HSE06 ΔSCF on r2SCAN+rVV10 geometries run on bare monoclinic ZrO2(-111), N atom (bonded to 2 C and Zr, and to Zr of the surface; one of 2 alike) of intact adsorbed Zr(NEtMe)4, coverage 0.75 per nm² (remark: not checked against measurements) finished: core-level N 1s binding-energy shift (relative to N bonded to 2 C and Zr in gaseous Zr(NEtMe)4) = -0.09 eV
PBEsol ΔSCF on r2SCAN geometries run on c-BN, carbon-for-boron substitution paired with a silicon-for-boron substitution, charge 0, atom: N with 1 C at 1.53 Å, 2 B at 1.53 Å and 1 Si at 1.70 Å, 1.5 Å from the defect (remark: such values missed their lab check) finished: core-level N 1s binding-energy shift (relative to the perfect crystal) = 0.39 eV
r2SCAN ΔSCF on r2SCAN+rVV10 geometries run on bare InP (110) substrate, N atom (in NH2; bonded to 2 H, and to In of the surface) of the adsorbed product of the step NH3 → NH2* + H* (NH3 dissociates at a bond to H), adsorption density 0.68 nm⁻² (remark: not checked against measurements; the product may have lower forms) finished: core-level N 1s binding-energy shift (relative to N bonded to 3 H in gaseous NH3) = -3.99 eV, initial-state part of the N 1s shift (relative to N bonded to 3 H in gaseous NH3) = -0.44 eV, final-state (screening) part of the N 1s shift (relative to N bonded to 3 H in gaseous NH3) = -3.55 eV
HSE06 ΔSCF run on Si₃N₄ on (001) silicon, N atom (bonded to 3 Si at 1.72 to 1.94 Å; 2.5 Å from the defect's centre; 0.8 Å into the amorphous Si3N4 from the interface) at interstitial H (charge -1; 1.0 Å into the Si from the interface) in a stack (remark: atoms' shifts narrowly missed their lab check; one small model of the interface) finished: core-level N 1s binding-energy shift (relative to the mean line inside the amorphous Si3N4 without the defect) = -1.43 eV
r2SCAN ΔSCF on HSE06 geometries run on Si3N4 on the polar faces of GaN, N atom (bonded to 4 Si at 1.78 to 1.96 Å; 2.1 Å from the defect's centre; 4.1 Å into the amorphous Si3N4 from the interface at the N face (000-1) of GaN) at an N vacancy (charge +3; 4.0 Å into the amorphous Si3N4 from the interface at the N face (000-1) of GaN) in a stack (remark: atoms' shifts narrowly missed their lab check; one small model of the interface; includes this model's interface dipole) finished: core-level N 1s binding-energy shift (relative to the mean line inside the GaN without the defect) = 2.53 eV
r2SCAN ΔSCF on r2SCAN+rVV10 geometries run on a-HfO₂ with OH coverage of 6.7 nm⁻², N atom (in C12H33HfN4; bonded to H, 2 C and Hf) of reacted Hf(NEtMe)4 (turned into C12H33HfN4 (with H from the slab, on O)), adsorption density 0.42 nm⁻² (remark: not checked against measurements; one small patch, and a learned potential made the glass; other products may be lower) finished: core-level N 1s binding-energy shift (relative to N bonded to 2 C and Hf in gaseous Hf(NEtMe)4) = 1.26 eV, initial-state part of the N 1s shift (relative to N bonded to 2 C and Hf in gaseous Hf(NEtMe)4) = 1.46 eV, final-state (screening) part of the N 1s shift (relative to N bonded to 2 C and Hf in gaseous Hf(NEtMe)4) = -0.20 eV
r2SCAN ΔSCF on r2SCAN+rVV10 geometries run on amorphous Al2O3 with 7.2 OH per nm², N atom (in NH; bonded to H, and to O of the surface; accepting an H bond from O) of reacted atomic N (turned into NH (with H from the slab, on O)), coverage 0.90 per nm² (remark: not checked against measurements; one small patch, and a learned potential made the glass; the surface is metastable, as it has a lower form; other products may be lower; less sure, as electrons probably drifted into a level that the hole pulls down; about the mean of a spin-split line) finished: core-level N 1s binding-energy shift (relative to N bonded to 3 H in gaseous NH3) = -0.25 eV, final-state (screening) part of the N 1s shift (relative to N bonded to 3 H in gaseous NH3) = -2.10 eV
PBEsol ΔSCF on r2SCAN+rVV10 geometries run on bare anatase TiO2(101), N atom (bonded to 2 C and Si) of intact adsorbed SiH3(NiPr2), coverage 0.86 per nm² (remark: not checked against measurements) finished: core-level N 1s binding-energy shift (relative to N bonded to 2 C and Si in gaseous SiH3(NiPr2)) = -0.19 eV
PBEsol ΔSCF on r2SCAN+rVV10 geometries run on bare TiN (100) substrate, N atom (in C4H12NSi; bonded to 2 C and Si, and to Ti of the surface) of the adsorbed product of the step SiH2(NEt2)2 → SiH2(NEt2)* + NEt2*, adsorption density 0.86 nm⁻² (remark: not checked against measurements; the program warned about the relaxation's electronic state; the product may have lower forms; the hole is probably overscreened in this small cell) finished: core-level N 1s binding-energy shift (relative to N bonded to 2 C and Si in gaseous SiH2(NEt2)2, after adding the adsorbate-free surface's work function) = -0.80 eV
HSE06 ΔSCF run on SiO₂ film on Si₃N₄, N atom (bonded to 1 N at 1.43 Å and 2 Si at 1.72 to 1.74 Å; 3.5 Å from the defect's centre; 3.0 Å into the amorphous Si3N4 from the interface) at interstitial O (charge 0; 0.5 Å into the amorphous Si3N4 from the interface) in a stack (remark: atoms' shifts narrowly missed their lab check; one small model of the interface) finished: core-level N 1s binding-energy shift (relative to the mean line inside the amorphous Si3N4 without the defect) = 1.05 eV
HSE06 ΔSCF on r2SCAN+rVV10 geometries run on β-Si₃N₄(0001) surface with 6.0 NH₂ and 6.0 NH groups per nm², N atom (in C9H17HfN2; bonded to 2 C and Hf; accepting an H bond from N; one of 2 alike) of the adsorbed product of the step N-H* + HfCp(NMe2)3 → N-Hf(C5H5)(NMe2)2* + HNMe2, adsorption density 0.67 nm⁻² (remark: not checked against measurements; the product may have lower forms) finished: core-level N 1s binding-energy shift (relative to N bonded to 2 C and Hf in gaseous HfCp(NMe2)3, a mean over 3 such atoms) = -0.86 eV
r2SCAN ΔSCF on r2SCAN+rVV10 geometries run on clean Ir(111) surface, N atom (bonded to 2 C and Ta; N-C 1.45 to 1.47 Å, N-Ta 2.06 Å) of intact adsorbed Ta(NMe2)5, adsorption density 0.98 nm⁻² (remark: not checked against measurements; partly dissociated, with a bond stretched by over 18%) finished: core-level N 1s binding-energy shift (relative to N bonded to 2 C and Ta in gaseous Ta(NMe2)5, a mean over 5 such atoms, after adding the adsorbate-free surface's work function) = 0.39 eV, initial-state part of the N 1s shift (relative to N bonded to 2 C and Ta in gaseous Ta(NMe2)5, a mean over 5 such atoms, after adding the adsorbate-free surface's work function) = 2.40 eV, final-state (screening) part of the N 1s shift (relative to N bonded to 2 C and Ta in gaseous Ta(NMe2)5, a mean over 5 such atoms, after adding the adsorbate-free surface's work function) = -2.01 eV
PBEsol ΔSCF on r2SCAN+rVV10 geometries run on pristine (001) facet of C54-type TiSi₂, N atom (bonded to 2 C and Ti, and to Ti of the surface; one of 2 alike) of intact adsorbed Ti(NMe2)4, adsorption density 0.64 nm⁻² (remark: not checked against measurements; the thin slab distorts; the surface is metastable, as it has a lower form; partly dissociated, with a bond stretched by over 18%) finished: core-level N 1s binding-energy shift (relative to N bonded to 2 C and Ti in gaseous Ti(NMe2)4, after adding the adsorbate-free surface's work function) = -0.91 eV
HSE06 ΔSCF run on SiO2 on GaN(1-100), N atom (bonded to 1 Si at 1.76 Å and 3 Ga at 1.93 to 2.00 Å; 2.0 Å from the defect's centre; 0.9 Å into the GaN from the interface) at a Ga dangling bond (backed by three N) (charge 0; spin moment 1 μB; 0.7 Å into the GaN from the interface) in a stack (remark: atoms' shifts narrowly missed their lab check; one small model of the interface; the mean of any spin-split line) finished: core-level N 1s binding-energy shift (relative to the mean line inside the GaN without the defect) = -0.06 eV
PBEsol ΔSCF on HSE06 geometries run on (0001) Al₀.₂₅Ga₀.₇₅N capped with Al₂O₃, N atom (bonded to 1 H at 1.01 Å, 1 Al at 1.90 Å and 2 Ga at 1.97 Å; bonded to the added H; 6.4 Å into the Al0.25Ga0.75N from the interface at the N face (000-1) of Al0.25Ga0.75N) at interstitial H (charge +1; 5.4 Å into the Al0.25Ga0.75N from the interface at the N face (000-1) of Al0.25Ga0.75N) in a stack (remark: atoms' shifts narrowly missed their lab check; one small model of the interface; the glass has partly ordered) finished: core-level N 1s binding-energy shift (relative to the mean line inside the Al0.25Ga0.75N without the defect) = 1.22 eV, initial-state part of the N 1s shift (relative to the mean line inside the Al0.25Ga0.75N without the defect) = 0.84 eV, final-state (screening) part of the N 1s shift (relative to the mean line inside the Al0.25Ga0.75N without the defect) = 0.38 eV
PBEsol ΔSCF on HSE06 geometries run on Si₂N₂O on (001) silicon, N atom (bonded to 4 Si at 1.84 to 1.88 Å; 1.8 Å from the defect's centre; 2.9 Å into the amorphous Si2N2O from the interface) at a Si dangling bond (backed by two N and one O) (charge +1; 3.6 Å into the amorphous Si2N2O from the interface) in a stack (remark: atoms' shifts narrowly missed their lab check; one small model of the interface) finished: core-level N 1s binding-energy shift (relative to the mean line inside the amorphous Si2N2O without the defect) = 1.72 eV, initial-state part of the N 1s shift (relative to the mean line inside the amorphous Si2N2O without the defect) = 1.97 eV, final-state (screening) part of the N 1s shift (relative to the mean line inside the amorphous Si2N2O without the defect) = -0.25 eV
PBEsol ΔSCF on r2SCAN+rVV10 geometries run on (2×2)-O/Ru(0001) (0.25 ML, hcp hollow), N atom (bonded to 2 C and Zr; one of 2 alike) of intact adsorbed ZrCp(NMe2)3, adsorption density 0.99 nm⁻² (remark: not checked against measurements; the hole is probably overscreened in this small cell) finished: core-level N 1s binding-energy shift (relative to N bonded to 2 C and Zr in gaseous ZrCp(NMe2)3, a mean over 3 such atoms, after adding the adsorbate-free surface's work function) = 0.11 eV
PBEsol ΔSCF on r2SCAN+rVV10 geometries run on clean Cu(111) surface, N atom (bonded to 2 C and Zr; N-C 1.45 to 1.46 Å, N-Zr 2.08 Å) of intact adsorbed Zr(NEtMe)4, adsorption density 0.67 nm⁻² (remark: not checked against measurements; the hole is probably overscreened in this small cell; a charge-transfer final state, so the main line may lie higher) finished: core-level N 1s binding-energy shift (relative to N bonded to 2 C and Zr in gaseous Zr(NEtMe)4, after adding the adsorbate-free surface's work function) = 0.06 eV
r2SCAN ΔSCF run on wurtzite GaN (P63mc), Zn on Ga's site next to interstitial Be, charge +1, atom: N with 1 Be at 1.66 Å, 3 Ga at 1.99 to 2.04 Å and 1 Zn at 2.16 Å, 1.7 Å from the defect (remark: such values missed their lab check) finished: core-level N 1s binding-energy shift (relative to the perfect crystal) = 0.69 eV, initial-state part of the N 1s shift (relative to the perfect crystal) = 0.71 eV, final-state (screening) part of the N 1s shift (relative to the perfect crystal) = -0.02 eV
HSE06 ΔSCF run on Si₃N₄/Al₀.₂₅Ga₀.₇₅N stack with interfaces on the polar Al₀.₂₅Ga₀.₇₅N faces, N atom (bonded to 4 Ga at 1.93 to 1.97 Å; 2.3 Å from the defect's centre; 3.8 Å into the Al0.25Ga0.75N from the interface at the metal face (0001) of Al0.25Ga0.75N) at interstitial H (charge -1; 5.1 Å into the Al0.25Ga0.75N from the interface at the metal face (0001) of Al0.25Ga0.75N) in a stack (remark: atoms' shifts narrowly missed their lab check; one small model of the interface) finished: core-level N 1s binding-energy shift (relative to the same atom without the defect) = -0.59 eV
PBEsol ΔSCF on r2SCAN geometries run on ordered Hf₀.₅Zr₀.₅O₂ (Pc), nitrogen-for-oxygen substitution paired with a tantalum-for-hafnium substitution, polar orthorhombic phase, Hf and Zr in alternate (001) planes, charge -2, on the O site with 2 Hf at 2.13 to 2.25 Å and 2 Zr at 2.13 to 2.26 Å, atom: N with 1 Ta at 1.98 Å, 2 Zr at 2.15 to 2.21 Å and 1 Hf at 2.21 Å, part of the defect (remark: such values missed their lab check) finished: core-level N 1s binding-energy shift (relative to N on O's site at charge -1) = 0.32 eV
r2SCAN ΔSCF on r2SCAN+rVV10 geometries run on clean Mo(110) surface, N atom (in C3H11AlN; bonded to 3 C and Al) of reacted AlH3(NMe3) (split into C3H11AlN (on Mo) and H (on Mo)), adsorption density 0.89 nm⁻² (remark: not checked against measurements; other products may be lower; the hole is probably overscreened in this small cell) finished: core-level N 1s binding-energy shift (relative to N bonded to 3 C and Al in gaseous AlH3(NMe3), after adding the adsorbate-free surface's work function) = 0.18 eV, final-state (screening) part of the N 1s shift (relative to N bonded to 3 C and Al in gaseous AlH3(NMe3), after adding the adsorbate-free surface's work function) = -1.77 eV
r2SCAN ΔSCF run on AlN, germanium-for-aluminum substitution paired with a nitrogen vacancy, charge -2, atom: N with 3 Al at 1.87 to 1.88 Å and 1 Ge at 2.34 Å, 1.8 Å from the defect (remark: such values missed their lab check) finished: core-level N 1s binding-energy shift (relative to the perfect crystal) = -1.64 eV, initial-state part of the N 1s shift (relative to the perfect crystal) = -0.94 eV, final-state (screening) part of the N 1s shift (relative to the perfect crystal) = -0.70 eV